Simulation summary

PdAgTl2Cl6 (space group I4/m), In substituting for Tl, 1 in 6 by vdW-DF-C09 (remark: doubtful: it includes the strain energy of another functional's geometry) → substitution energy 0.43 eV
In2Ga5P3Sb4 (space group Cm), Te substituting for P (next to 4 In), 1 in 9 by DFT (r2SCAN) (remark: doubtful) → substitution energy 0.58 eV
gallium phosphide (space group P4₂/mnm), arsenic replacing phosphorus, substitution level 1/16 by hybrid DFT (HSE06) (remark: doubtful: it includes the strain energy of another functional's geometry) → substitution energy 0.13 eV
Ti3Co2Cu3 (space group P-62m), Pd substituting for Cu, 1 in 9 by DFT-LDA (remark: doubtful: it includes the strain energy of another functional's geometry) → substitution energy -0.95 eV
ScCuZnAl (space group F-43m), yttrium replacing scandium, substitution level 1/8 by hybrid DFT (HSE06) (remark: doubtful: it includes the strain energy of another functional's geometry) → substitution energy 0.12 eV
Ba₃CaPd (space group R-3m), titanium replacing calcium, substitution level 1/7 by DFT (PBEsol) → substitution energy 2.76 eV
Ba₃Mn₂WO₉ (space group P-3m1), platinum replacing manganese, substitution level 1/4 by DFT (r2SCAN) → substitution energy 4.51 eV
TiAg₄ (space group C2/m), scandium replacing titanium, substitution level 1/6 by DFT (PBEsol) → substitution energy -1.32 eV
Sc₂RuZn₄ (space group P4/nmm), yttrium replacing scandium (10-fold site), substitution level 1/8 by MACE-MPA-0 (machine-learned potential) → substitution energy 0.70 eV
stannite Cu₂HgSiTe₄, palladium replacing copper, substitution level 1/8 by PET-OMAD-S+D3(BJ) (machine-learned potential) → substitution energy 0.11 eV
Cu₂AlBSe₄ (space group I-4), germanium replacing boron, substitution level 1/4 by PET-OMat-S (machine-learned potential) → substitution energy 0.30 eV
MnAu₂Ga (space group Fm-3m), germanium replacing gallium, substitution level 1/8 by DFT (r2SCAN) → substitution energy 0.75 eV
Hf₂Zr₃Sb₃ (space group P6₃/mcm), tantalum replacing hafnium, substitution level 1/8 by DFT (r2SCAN) → substitution energy 0.84 eV
Cs₄Rb₂SbBi (space group P-6m2), potassium replacing cesium (next to 1 Bi, 4 Cs, 3 Rb and 3 Sb), substitution level 1/16 by DFT (r2SCAN) → substitution energy 0.13 eV
Ti₃Cu₂Al (space group P4/mmm), platinum replacing copper, substitution level 1/8 by hybrid DFT (HSE06) → substitution energy -2.10 eV
Sn₃Si₅C₃Ge₅ (space group Pm), bismuth replacing germanium (site 1 of 5), substitution level 1/10 by DFT (PBEsol) → substitution energy 1.82 eV
Pd5InGe (space group P4/mmm), Ag substituting for Pd (12-fold site), 1 in 20 by optPBE-vdW (remark: doubtful: it includes the strain energy of another functional's geometry) → substitution energy 0.28 eV
molybdenum mononitride (space group P3m1), zirconium replacing molybdenum, substitution level 1/18 by DFT (PBEsol) → substitution energy -2.61 eV
PtPdCuSn (space group I-4m2), gallium replacing platinum, substitution level 1/8 by r2SCAN+rVV10 (remark: doubtful: it includes the strain energy of another functional's geometry) → substitution energy 1.39 eV
Hf4SnC2Bi (space group P-6m2), Al substituting for Sn, 1 in 4 by DFT (PBEsol) (remark: doubtful) → substitution energy 0.39 eV
Pt5S4Se5Te (space group P3m1), Al substituting for Pt (site 3 of 5), 1 in 15 by SevenNet-l3i5+D3(BJ) (machine-learned potential) → substitution energy -1.13 eV
GdTl₉Te₆ (space group I4/m), mercury replacing thallium (9-fold site), substitution level 1/18 by DFT (r2SCAN) → substitution energy 0.93 eV
RbK2Cu3As2 (space group R-3m), Sn substituting for As, 1 in 8 by WC (remark: doubtful: it includes the strain energy of another functional's geometry) → substitution energy 1.95 eV
Hf₂ZrNb₂S₁₀ (space group P3m1), tantalum replacing niobium (site 1 of 2), substitution level 1/6 by vdW-DF2 (remark: doubtful: it includes the strain energy of another functional's geometry) → substitution energy 0.03 eV